Calculated properties

1. magnesium zinc sulfide (MgZn$_{3}$S$_{4}$) [Pm], (001) surface plane, outermost layer ZnS, subsurface MgS, from the bulk band edges: r²SCAN EA 3.8 eV
2. Cs1 S4 Si1 Tm1(001) slab [P2$_{1}$2$_{1}$2$_{1}$], outermost layer Cs, subsurface S, from the bulk band edges: HSE06 (remark: 4f levels left out) EA 0.2 eV
3. C$_{10}$H$_{9}$AgF$_{3}$N$_{3}$O$_{3}$S(1$\bar{1}$2) slab [P$\bar{1}$], outermost layer 2 F, subsurface H (out of 4 H), H, C (out of CONH), C (out of C$_{4}$ON), CF, ON (out of CONS), a half layer of C$_{4}$H$_{6}$, CS (out of CONS), C, C$_{3}$ON (out of C$_{4}$ON), ONH (out of CONH), Ag, 3 H (out of 4 H) and 2 F, from the bulk band edges: r²SCAN+rVV10 EA 2.9 eV
4. MnHP$_{2}$O$_{7}$ (manganese(III) hydrogen pyrophosphate) [P2$_{1}$/c], (001) surface plane, outermost layer Mn, subsurface HO$_{4}$, from the bulk band edges: r²SCAN+U EA 6.1 eV
5. Ba1 Mg1 P1 Sb1 Sr1(010) slab [Cmc2$_{1}$], outermost layer Ba, subsurface P, from the bulk band edges: HSE06 EA 1.1 eV
6. rubidium manganese chloride (Rb$_{3}$Mn$_{2}$Cl$_{7}$) [I4/mmm], (112) surface plane, outermost layer a half layer of Cl, subsurface Cl, Rb, a half layer of Cl and Mn, from the bulk band edges: r²SCAN+U+rVV10 EA 2.3 eV
7. SrV2O5 [Pmmn], (010) surface, ending in O over V, O and SrO, from the bulk band edges: HSE06 EA 2.9 eV
8. bismuth indium sulfide (Bi$_{3}$InS$_{6}$) [Cmc2$_{1}$], (110) surface plane, outermost layer S, subsurface Bi, from the bulk band edges: HSE06 EA 4.2 eV
9. F4 N1 O3 Rb1 Te1(010) slab [P$\bar{1}$], outermost layer F, subsurface F and O, from the bulk band edges: r²SCAN EA 3.5 eV
10. Mn2InCr3Se8 [R-3m], (0001) surface, ending in half a plane of In over Mn, from the bulk band edges: r²SCAN EA 5.0 eV
11. weberite-type Y$_{3}$TaO$_{7}$(011) slab [C222$_{1}$], outermost layer 2 O, subsurface O, from the bulk band edges: HSE06 EA 2.1 eV
12. calcium molybdenum oxide (Ca$_{3}$MoO$_{6}$) [R$\bar{3}$], (01$\bar{1}$2) surface plane, outermost layer CaO$_{2}$, subsurface Ca, from the bulk band edges: HSE06 EA 1.6 eV
13. Au3SnP7 [P21/m], (001) surface, ending in 3 Au over 3 P, from the bulk band edges: HSE06 EA 4.2 eV
14. yttrium scandium oxide (YSc$_{3}$O$_{6}$) [Ia$\bar{3}$], (110) surface plane, outermost layer ScO, subsurface O and Sc$_{2}$O$_{2}$, from the bulk band edges: r²SCAN EA 1.7 eV
15. indium chromium selenide (InCr$_{5}$Se$_{8}$) [Cm], (40$\bar{1}$) surface plane, outermost layer 2 Se, subsurface Cr and CrSe, from the bulk band edges: HSE06 EA 4.8 eV
16. As3 Be2 Ge2 P1(11$\bar{1}$) slab [C2], outermost layer BeAs, subsurface GeAs, from the bulk band edges: HSE06 EA 4.0 eV